Calculated properties

| formula | symmetry | system | method | remark | result |
|---|---|---|---|---|---|
| C40 vanadium disilicide | - | - | RPBE + Boltzmann transport | the same calculation in r2SCAN missed its lab check | a-axis electron mean free path at 295 K, ρλ/ρ_ph 2.62 nm; electron mean free path λ along c at 295 K, from the ρλ product and the phonon-limited resistivity 4.55 nm; current-weighted electron mean free path along the a axis at 295 K 3.12 nm; current-weighted electron MFP along c at 295 K 6.13 nm |
| rock-salt LuS | Fm-3m | - | r2SCAN + Boltzmann transport | this method missed its lab check; the phonons aren't converged; the mean free path is too short for Boltzmann transport to be reliable | EMFP at 295 K (ρλ product / phonon-limited resistivity) 3.56 nm; λ_e (current-weighted, T = 295 K) 3.63 nm |
| L10 TiGa | - | - | RPBE + Boltzmann transport | the same calculation in r2SCAN missed its lab check | a-axis electron mean free path at 295 K, ρλ/ρ_ph 6.37 nm; electron mean free path λ along c at 295 K, from the ρλ product and the phonon-limited resistivity 4.08 nm; current-weighted electron mean free path along the a axis at 295 K 6.72 nm; current-weighted electron MFP along c at 295 K 5.47 nm |
| α-titanium aluminum carbide 312 | - | - | r2SCAN + Boltzmann transport | this method missed its lab check | a-axis electron mean free path at 295 K, ρλ/ρ_ph 12.3 nm; electron mean free path λ along c at 295 K, from the ρλ product and the phonon-limited resistivity 10.2 nm; current-weighted electron mean free path along the a axis at 295 K 13.3 nm; current-weighted electron MFP along c at 295 K 11.0 nm |
| Cu3Au-type Mg3In | - | - | PBEsol + Boltzmann transport | the same calculation in r2SCAN missed its lab check | EMFP at 295 K (ρλ product / phonon-limited resistivity) 15.4 nm; λ_e (current-weighted, T = 295 K) 16.1 nm |
| hcp osmium | - | - | PBEsol + Boltzmann transport | - | a-axis electron mean free path at 295 K, ρλ/ρ_ph 8.20 nm; electron mean free path λ along c at 295 K, from the ρλ product and the phonon-limited resistivity 8.14 nm; current-weighted electron mean free path along the a axis at 295 K 8.93 nm; current-weighted electron MFP along c at 295 K 8.73 nm |
| TiPt8 | I4/mmm | - | r2SCAN + Boltzmann transport | this method missed its lab check | a-axis electron mean free path at 295 K, ρλ/ρ_ph 6.15 nm; electron mean free path λ along c at 295 K, from the ρλ product and the phonon-limited resistivity 6.18 nm; current-weighted electron mean free path along the a axis at 295 K 7.77 nm; current-weighted electron MFP along c at 295 K 7.73 nm |
| theta-CuGa2 | P4/mmm | - | RPBE + Boltzmann transport | the same calculation in r2SCAN missed its lab check | a-axis electron mean free path at 295 K, ρλ/ρ_ph 10.7 nm; electron mean free path λ along c at 295 K, from the ρλ product and the phonon-limited resistivity 10.9 nm; current-weighted electron mean free path along the a axis at 295 K 11.2 nm; current-weighted electron MFP along c at 295 K 11.1 nm |
| hafnium lead carbide MAX phase | - | - | RPBE + Boltzmann transport | the same calculation in r2SCAN missed its lab check | a-axis electron mean free path at 295 K, ρλ/ρ_ph 7.98 nm; electron mean free path λ along c at 295 K, from the ρλ product and the phonon-limited resistivity 7.52 nm; current-weighted electron mean free path along the a axis at 295 K 8.41 nm; current-weighted electron MFP along c at 295 K 8.10 nm |
| Heusler Pd2ScAl | - | - | r2SCAN+SOC + Boltzmann transport | the same calculation in r2SCAN missed its lab check; the phonons aren't converged; the lattice has imaginary phonons at 295 K in one or more functionals | EMFP at 295 K (ρλ product / phonon-limited resistivity) 4.53 nm; λ_e (current-weighted, T = 295 K) 5.38 nm |
| YNi2Si2 | I4/mmm | - | PBEsol + Boltzmann transport | the same calculation in r2SCAN missed its lab check | a-axis electron mean free path at 295 K, ρλ/ρ_ph 5.60 nm; electron mean free path λ along c at 295 K, from the ρλ product and the phonon-limited resistivity 6.87 nm; current-weighted electron mean free path along the a axis at 295 K 6.85 nm; current-weighted electron MFP along c at 295 K 7.83 nm |
| pentatungsten trisilicide | I4/mcm | - | RPBE + Boltzmann transport | the same calculation in r2SCAN missed its lab check; the mean free path is too short for Boltzmann transport to be reliable | a-axis electron mean free path at 295 K, ρλ/ρ_ph 2.85 nm; electron mean free path λ along c at 295 K, from the ρλ product and the phonon-limited resistivity 2.72 nm; current-weighted electron mean free path along the a axis at 295 K 3.20 nm; current-weighted electron MFP along c at 295 K 3.11 nm |
| LaNi2Si | R-3m | - | r2SCAN + Boltzmann transport | this method missed its lab check | a-axis electron mean free path at 295 K, ρλ/ρ_ph 7.58 nm; electron mean free path λ along c at 295 K, from the ρλ product and the phonon-limited resistivity 5.54 nm; current-weighted electron mean free path along the a axis at 295 K 8.42 nm; current-weighted electron MFP along c at 295 K 6.39 nm |
| CsCl-type TiRe | - | - | PBEsol + Boltzmann transport | the same calculation in r2SCAN missed its lab check | EMFP at 295 K (ρλ product / phonon-limited resistivity) 11.6 nm; λ_e (current-weighted, T = 295 K) 12.7 nm |
| ScCu2Si2 | I4/mmm | - | RPBE + Boltzmann transport | the same calculation in r2SCAN missed its lab check | a-axis electron mean free path at 295 K, ρλ/ρ_ph 18.2 nm; electron mean free path λ along c at 295 K, from the ρλ product and the phonon-limited resistivity 16.0 nm; current-weighted electron mean free path along the a axis at 295 K 19.3 nm; current-weighted electron MFP along c at 295 K 16.3 nm |
| D022 VNi3 | - | - | r2SCAN + Boltzmann transport | this method missed its lab check | a-axis electron mean free path at 295 K, ρλ/ρ_ph 9.04 nm; electron mean free path λ along c at 295 K, from the ρλ product and the phonon-limited resistivity 8.97 nm; current-weighted electron mean free path along the a axis at 295 K 9.97 nm; current-weighted electron MFP along c at 295 K 9.92 nm |
| CoSn-type NiIn | - | - | r2SCAN + Boltzmann transport | this method missed its lab check | a-axis electron mean free path at 295 K, ρλ/ρ_ph 13.3 nm; electron mean free path λ along c at 295 K, from the ρλ product and the phonon-limited resistivity 17.6 nm; current-weighted electron mean free path along the a axis at 295 K 16.2 nm; current-weighted electron MFP along c at 295 K 18.9 nm |
| δ-Ni3Sb | - | a < b setting | r2SCAN+SOC + Boltzmann transport | the same calculation in r2SCAN missed its lab check | a-axis electron mean free path at 295 K, ρλ/ρ_ph 7.56 nm; λ_b at 295 K, electron mean free path from (ρλ)_b/ρ_ph,b 7.39 nm; electron mean free path λ along c at 295 K, from the ρλ product and the phonon-limited resistivity 7.40 nm; current-weighted electron mean free path along the a axis at 295 K 7.99 nm; electron mean free path along [010], weighted by contribution to the current, at 295 K 8.00 nm; current-weighted electron MFP along c at 295 K 7.85 nm |
| YAu2 | I4/mmm | - | r2SCAN + Boltzmann transport | this method missed its lab check | a-axis electron mean free path at 295 K, ρλ/ρ_ph 14.2 nm; electron mean free path λ along c at 295 K, from the ρλ product and the phonon-limited resistivity 15.6 nm; current-weighted electron mean free path along the a axis at 295 K 15.3 nm; current-weighted electron MFP along c at 295 K 16.3 nm |
| D022-TiGa3 | I4/mmm | - | PBEsol + Boltzmann transport | the same calculation in r2SCAN missed its lab check | a-axis electron mean free path at 295 K, ρλ/ρ_ph 12.5 nm; electron mean free path λ along c at 295 K, from the ρλ product and the phonon-limited resistivity 12.2 nm; current-weighted electron mean free path along the a axis at 295 K 13.3 nm; current-weighted electron MFP along c at 295 K 12.7 nm |
| C14 Laves phase LuOs2 | - | - | r2SCAN + Boltzmann transport | this method missed its lab check; the mean free path is too short for Boltzmann transport to be reliable | a-axis electron mean free path at 295 K, ρλ/ρ_ph 1.35 nm; electron mean free path λ along c at 295 K, from the ρλ product and the phonon-limited resistivity 1.32 nm; current-weighted electron mean free path along the a axis at 295 K 1.67 nm; current-weighted electron MFP along c at 295 K 1.53 nm |
| B20 PdAl | - | - | r2SCAN+SOC + Boltzmann transport | the same calculation in r2SCAN missed its lab check | EMFP at 295 K (ρλ product / phonon-limited resistivity) 13.9 nm; λ_e (current-weighted, T = 295 K) 15.7 nm |
| Li2AgIn | F-43m | - | r2SCAN+SOC + Boltzmann transport | the same calculation in r2SCAN missed its lab check | EMFP at 295 K (ρλ product / phonon-limited resistivity) 12.3 nm; λ_e (current-weighted, T = 295 K) 12.8 nm |
| face-centered cubic metallic lead | - | - | r2SCAN + Boltzmann transport | the phonons aren't converged; the lattice has imaginary phonons at 295 K in one or more functionals | EMFP at 295 K (ρλ product / phonon-limited resistivity) 4.59 nm; λ_e (current-weighted, T = 295 K) 5.26 nm |